{"formula": "clean Cu(111)", "case": "surface Cu atom (bonded to 9 Cu, and to N of the adsorbate; 0.2 Å above the adsorbate-free surface's top heavy atom) beside intact adsorbed BuNH2, coverage 1.14 × 10¹⁴ cm⁻²", "xc": "RPBE ΔSCF on r2SCAN+rVV10 geometries", "remark": "its lab check passed, but had no case like this", "Cu 2p3/2 binding energy (referenced to the Fermi level, calibrated to one measured line) [eV]": 932.52, "Cu 2p3/2 binding energy shift relative to the substrate peak [eV]": -0.29}